Calculated properties

## ferroelectric orthorhombic HfO₂, complex of La substituting for Hf and C substituting for O (LaHf–CO), global-minimum configuration found for each charge state
r²SCAN results
remark: the supercell may bias an open shell's anisotropy; not checked against measurements
slope of the defect formation energy versus biaxial strain in the (001) plane (tensile positive) for charge state 0: -264 meV/%
strain derivative of the defect formation energy under uniaxial tension along [100], charge state 0: -139 meV/%

## β-Si3N4 (P63/m), Fe on Si's site, in its lowest form at each charge
HSE06 results
remark: the supercell may bias an open shell's anisotropy; not checked against measurements
∂E^f/∂ε_biax, (001) plane, tensile ε > 0, q = -2, EF = VBM: -215 meV/%
minimum ∂E_form/∂ε over orientations, uniaxial tension along [100] with lateral relaxation, charge state -2, Fermi level at Ev: -96 meV/%
maximum strain derivative of the defect formation energy over orientations, uniaxial tension along [100], charge state -2, Fermi level at the VBM: -29 meV/%

## zircon-type HfSiO₄, complex of Y substituting for Hf and La substituting for Hf (YHf–LaHf), global-minimum configuration found for each charge state
DD-r2SCAN results
remark: the supercell may bias an open shell's anisotropy; not checked against measurements
slope of the defect formation energy versus biaxial strain in the (001) plane (tensile positive) for charge state 0: -495 meV/%
lowest slope of formation energy vs. tensile strain among defect orientations, uniaxial stress along [100], charge 0: -236 meV/%
strain derivative of the defect formation energy for uniaxial stress along [100] (tensile strain positive), charge state 0, maximum over defect orientations: -233 meV/%

## corundum (Al₂O₃), complex of Ge substituting for Al and C substituting for Al (GeAl–CAl), global-minimum configuration found for each charge state
DD-r2SCAN results
remark: the supercell may bias an open shell's anisotropy; not checked against measurements
∂E^f/∂ε_biax, (001) plane, tensile ε > 0, q = +1, EF = VBM: 230 meV/%
∂E_form/∂ε for [100] uniaxial loading with free lateral relaxation, tensile strain positive, charge +1, Fermi energy at the VBM: 81 meV/%

## alpha-quartz SiO2 (P3221), C on O's site next to Ga on Si's site, in its lowest form at each charge
DD-r2SCAN results
remark: the supercell may bias an open shell's anisotropy; not checked against measurements
slope of the defect formation energy versus biaxial strain in the (001) plane (tensile positive) for charge state 0: 107 meV/%
lowest slope of formation energy vs. tensile strain among defect orientations, uniaxial stress along [100], charge 0: -40 meV/%
strain derivative of the defect formation energy for uniaxial stress along [100] (tensile strain positive), charge state 0, maximum over defect orientations: 134 meV/%

## rhombohedral LaAlO₃, complex of N substituting for O and Mg substituting for Al (NO–MgAl), global-minimum configuration found for each charge state
HSE06 results
remark: rough, as the host's stress is far from linear; the supercell may bias an open shell's anisotropy; not checked against measurements
∂E^f/∂ε_biax, (001) plane, tensile ε > 0, q = +3, EF = VBM: -244 meV/%
minimum ∂E_form/∂ε over orientations, uniaxial tension along [100] with lateral relaxation, charge state +3, Fermi level at Ev: -181 meV/%
maximum strain derivative of the defect formation energy over orientations, uniaxial tension along [100], charge state +3, Fermi level at the VBM: 163 meV/%

## m-ZrO₂, complex of Ge substituting for Zr and Ge substituting for Zr (GeZr–GeZr), global-minimum configuration found for each charge state
DD-r2SCAN results
remark: the supercell may bias an open shell's anisotropy; not checked against measurements
∂E^f/∂ε_biax, (001) plane, tensile ε > 0, q = +1, EF = VBM: 465 meV/%
∂E_form/∂ε for [100] uniaxial loading with free lateral relaxation, tensile strain positive, charge +1, Fermi energy at the VBM: 74 meV/%

## hexagonal La₂O₃ (P-3m1), complex of the O vacancy and Zr substituting for La (VO–ZrLa), global-minimum configuration found for each charge state
r²SCAN results
remark: the supercell may bias an open shell's anisotropy; not checked against measurements
∂E^f/∂ε_biax, (001) plane, tensile ε > 0, q = +2, EF = VBM: 255 meV/%
minimum ∂E_form/∂ε over orientations, uniaxial tension along [100] with lateral relaxation, charge state +2, Fermi level at Ev: 48 meV/%
maximum strain derivative of the defect formation energy over orientations, uniaxial tension along [100], charge state +2, Fermi level at the VBM: 51 meV/%

## HfZrO₄ (Pc), complex of F substituting for O and Al substituting for Zr (FO–AlZr), atomically ordered alloy, global-minimum geometry for each charge state q
r²SCAN results
remark: the supercell may bias an open shell's anisotropy; not checked against measurements
∂E^f/∂ε_biax, (001) plane, tensile ε > 0, q = -1, EF = VBM: 28 meV/%
∂E_form/∂ε for [100] uniaxial loading with free lateral relaxation, tensile strain positive, charge -1, Fermi energy at the VBM: 10 meV/%

## MgO (Fm-3m), F on O's site next to Sc on Mg's site, in its lowest form at each charge
r²SCAN results
remark: the supercell may bias an open shell's anisotropy; not checked against measurements
minimum dE_f/dε over defect orientations for biaxial tensile strain in the (001) plane, q = +1, EF at the VBM: -137 meV/%
largest (most positive) strain derivative of the formation energy among defect orientations, (001) biaxial tension, charge state +1, Fermi level at the valence band maximum: -90 meV/%
minimum ∂E_form/∂ε over orientations, uniaxial tension along [110] with lateral relaxation, charge state +1, Fermi level at Ev: -65 meV/%
maximum strain derivative of the defect formation energy over orientations, uniaxial tension along [110], charge state +1, Fermi level at the VBM: -43 meV/%

## cubic Y2O3 (Ia-3), Ca on Y's site next to F on O's site, in its lowest form at each charge
DD-r2SCAN results
remark: the supercell may bias an open shell's anisotropy; not checked against measurements
minimum dE_f/dε over defect orientations for biaxial tensile strain in the (001) plane, q = +1, EF at the VBM: -55 meV/%
largest (most positive) strain derivative of the formation energy among defect orientations, (001) biaxial tension, charge state +1, Fermi level at the valence band maximum: -24 meV/%
minimum ∂E_form/∂ε over orientations, uniaxial tension along [110] with lateral relaxation, charge state +1, Fermi level at Ev: -25 meV/%
maximum strain derivative of the defect formation energy over orientations, uniaxial tension along [110], charge state +1, Fermi level at the VBM: -5 meV/%

## cubic CaF₂ (Fm-3m), complex of O substituting for F and La substituting for Ca (OF–LaCa), global-minimum configuration found for each charge state
HSE06 results
remark: the supercell may bias an open shell's anisotropy; not checked against measurements
minimum dE_f/dε over defect orientations for biaxial tensile strain in the (001) plane, q = +1, EF at the VBM: -135 meV/%
largest (most positive) strain derivative of the formation energy among defect orientations, (001) biaxial tension, charge state +1, Fermi level at the valence band maximum: -73 meV/%
minimum ∂E_form/∂ε over orientations, uniaxial tension along [110] with lateral relaxation, charge state +1, Fermi level at Ev: -35 meV/%
maximum strain derivative of the defect formation energy over orientations, uniaxial tension along [110], charge state +1, Fermi level at the VBM: -18 meV/%